Calculated properties

- low-density a-InGaZnO4 (ρ = 5.53 g/cm³), O atom (bonded to 1 In, 1 Ga and 2 Zn at 1.83 to 2.30 Å), pristine, quenched model 6: HSE06 on r²SCAN geometries (remark: such values missed their lab check; a learned potential made the glass) quadrupole coupling C_Q of ¹⁷O -3.87 MHz